- chalcopyrite CuGaSe2 (110) surface, 10.1 Å slab: rSCAN electron affinity 4.3 eV; vs lab value: CuGaSe2 (I-42d): electron affinity 4 eV
- NbO4Ti (P-42_1m): DFT (PBE) lattice constant a 4.768 Å, lattice constant c 6.023 Å